Computed values

formula  symmetry  case  functional  result
TaNbVN3  P3m1  neutral Ta vacancy, 24-atom simulation cell  PBE  density of states within about 0.4 eV of the Fermi level 0.298 states/eV per atom; spin polarisation near the Fermi level 6.36 %; net spin moment of the cell 0.670 μB; largest spin moment on one atom 0.102 μB
Janus PtSSe  P3m1  -  PBE+D3(BJ)  mean Fermi velocity 4.056 10⁵ m/s